Calculated properties

Compound & Space group & System & Theory & ⟨d(Si–O)⟩ over 3 O neighbors of the defect Si [angstrom] & O–O interatomic distance ranked 2nd shortest at the defect [angstrom] & Shortest O–O bond length at the defect [angstrom] \\
\hline
HfO2 & Pca21 & Si on Hf's site next to interstitial O, charge +2, at a 3-fold site of O, C1 symmetry & PBEsol at r2SCAN's lattice & 1.686 & 1.484 & 1.455 \\